| compound | system | method | remark | result |
|---|---|---|---|---|
| a-InGaZnO (In:Ga:Zn = 2:3:1) | Ga atom (bonded to 4 O; 2.89 Å from the defect) at interstitial H (charge -1; as H on metal; nearest metals Ga at 1.6 Å, In at 1.9 Å, Ga at 2.9 Å, In at 3.3 Å and Ga at 3.4 Å) | DFT-r2SCAN | not checked against measurements; a learned potential made the glass; usually not the lowest form at this charge; includes a lasting rearrangement of the glass; without the cell's charged background, about 0.2 eV higher per unit of positive charge; with the core hole its sign may differ | initial-state Ga 1s binding-energy shift (relative to its element's mean in the defect-free film) 0.39 eV; initial-state Ga 1s binding-energy shift (relative to the same atom without the defect) 0.22 eV |
| the reaction HCOOH* → COOH* + H* on Mo(321) precovered with 10.8 F per nm² | 1.11 nm² cell | harmonic transition-state theory on rev-vdW-DF2 | this method missed its lab check on clean surfaces' barriers | log10 of the forward rate constant in s⁻¹ (200 °C) 6.4; log10 of the forward rate constant in s⁻¹ (300 °C) 7.4; log10 of the forward rate constant in s⁻¹ (400 °C) 8.1 |
| bare ZrN(100) | ordered monolayer of the carboxylic acid C19H38O2 (R-COOH → RCOO* + ½ H2, R = octadecyl), 3.18 molecules per nm², 1 per cell | rev-vdW-DF2 | this kind of calculation missed its lab check; such changes were mostly too negative | change in work function on coating 0.16 eV |
| reaction Si2H6* → 2 SiH3* on Si-terminated tetragonal WSi2(112) precovered with 14.5 Si per nm² | cell cross-section 1.24 nm^2 | optB88-vdW//rev-vdW-DF2 | not checked against measurements; the surface itself rearranges; the layer rearranges into a lower form than its reference; an adsorbed state may be short-lived; the search may have missed a lower arrangement of the layer | reaction energy (each species adsorbed separately) -2.08 eV |
| the reaction cyclo[C(O)CH2CH2CCHCH2CH2CH]* → cyclo[C(O)CCH2CH2CHCCH2CH2]* + H* on Pt(111) | - | rev-vdW-DF2 | not checked against measurements | reaction energy (each species adsorbed separately) -0.11 eV |
| t-phase (P42/nmc) ZrO2 with Mg dopants on 3.12% of cation sites and both compensating (1.56%) and uncompensated (1.56%) vacancies on the O sublattice | 0 GPa, Zr31MgO62 quasirandom supercell, single configuration | r2SCAN+rVV10 | - | mean Bader charge of Mg 1.77 e; mean Bader charge of Zr 2.65 e; mean Bader charge of O -1.36 e |
| isolated Pb adatom on Ag(111) | - | transition-state theory on r2SCAN+rVV10 | this method missed its lab check on barriers; only a scale, as the barrier is under 3 kT | rate per path of hopping in the easiest direction (25 °C) 1.2e+11 s⁻¹; rate per path of hopping in the easiest direction (100 °C) 1.8e+11 s⁻¹; rate per path of hopping in the easiest direction (250 °C) 2.8e+11 s⁻¹; rate per path of hopping in the easiest direction (400 °C) 3.5e+11 s⁻¹ |
| cleavage of the Si–O bond in SiH(CH3)2-OSiH3 (a model cluster for a silylated oxide or low-k dielectric) by aqueous OH⁻ | 3 added explicit waters, c(etchant) = 1 mol/L, along the associative path | ωB97M-V/SMD//B3LYP-D4 | this method missed its lab check | gas-phase electronic part of the Gibbs energy barrier at 25 °C -58.9 kJ/mol; continuum solvation part of the Gibbs energy barrier at 25 °C 52.2 kJ/mol; zero-point part of the Gibbs energy barrier at 25 °C 8.6 kJ/mol; thermal enthalpy part of the Gibbs energy barrier at 25 °C -1.8 kJ/mol; entropic (-TΔS) part of the Gibbs energy barrier at 25 °C 55.7 kJ/mol |